Computed values

In the lab, WO3 (P21/c) shows a band gap of 2.7 eV (n-type). HSE06 hybrid DFT gives monoclinic WO₃ (#14) a calculated band gap of 2.93 eV.
r2SCAN meta-GGA predicts that K2Au3Te3 (P-62m) has a calculated density of 6.14 g/cm³, an energy relative to competing phases of 60 meV per atom, a cohesive energy (E_coh) of 2.89 eV atom⁻¹ and a density of states at the Fermi level of 0.18 per eV per atom.